## θ-aluminum oxide, Mg_{Al} center, charge +1, spin 1, on the Al site with 6 O at a mean 1.93 Å, about Cs symmetry, nucleus: Al with 6 O at 1.87 to 1.97 Å, 1.97 Å from the atom with the most spin, mean of 2 alike
DD-PBE0 on HSE06 geometries results
aluminum-27 nuclear quadrupole coupling eQV_zz/h: 4.99 MHz
Voronoi spin population of the atom: -0.006 electrons

## w-aluminum nitride, Hf_{Al}–S_{N} pair, charge 0, spin 1, about C3v symmetry, nucleus: Al with 4 N at 1.86 to 1.96 Å, 2.78 Å from the atom with the most spin, mean of 3 alike
DD-PBE0 on HSE06 geometries results
aluminum-27 nuclear quadrupole coupling eQV_zz/h: -4.37 MHz
Voronoi spin population of the atom: 0.045 electrons